{"formula": "MgAl2HfO6", "sg": "R3", "xc": "SCAN+rVV10", "calculated direct gap Eg,dir [eV]": 5.871}
{"formula": "orthorhombic Cu3BrI2", "sg": "Imm2", "xc": "LDA", "calculated direct gap Eg,dir [eV]": 0.826}
{"formula": "monoclinic CdHgZn6Te8 (cadmium mercury zinc telluride)", "sg": "Cm", "case": "+3% [010] uniaxial strain", "xc": "HSE06", "calculated direct gap Eg,dir [eV]": 1.424}
{"formula": "rhombohedral Hg3MgS2Se2", "sg": "R3m", "case": "in the unit cell of MgPb3S2Se2", "xc": "r²SCAN", "calculated direct gap Eg,dir [eV]": 0.252}